First-principles data

We ran r2SCAN meta-GGA on La-doped wurtzite AlN with La on 8.33% of cation sites ((0001) film, biaxial strain ε = 0%, one quasi-random cation arrangement in an Al44La4N48 cell) (remark: the same calculation in r2SCAN+rVV10 missed its lab check) and found that its electromechanical coupling coefficient k_t² is 5.9 %.
We ran DFT-LDA on Ca and Hf co-doped wurtzite AlN (16.7% and 16.7% of cation sites, respectively) ((0001) film, biaxial strain ε = -2%, one quasi-random cation arrangement in an Al32Ca8Hf8N48 cell) (remark: the same calculation in r2SCAN+rVV10 missed its lab check) and found that its electromechanical coupling coefficient k_t² is 7.3 %.